Crystal; Symmetry; Method; Result
Sc4Ni2CuAg; #166; r²SCAN; "Ni-site Vzz -0.07 ×10²¹ V/m²; (Vxx − Vyy)/Vzz at the Ni site 0.00; unsigned quadrupole coupling constant (QCC) of Ni 0.292 MHz; max. NQR freq. (Ni) 0.146 MHz; Cu-site Vzz 0.71 ×10²¹ V/m²; (Vxx − Vyy)/Vzz at the Cu site 0.00"
Y2Mo2Si2C; #12; r²SCAN; "ε2^inter(3 eV) 13; ε2^inter(5 eV) 9.8"